When ScGaAl2O6 in Pna21 is calculated with r²SCAN, the calculated band-gap energy is 4.57 eV.
When BaZnSnSe4 in Ama2 is calculated with r²SCAN, the calculated band-gap energy is 2.06 eV. Measurements on BaZnSnSe4 (orthorhombic) find a band gap of 1.88 eV.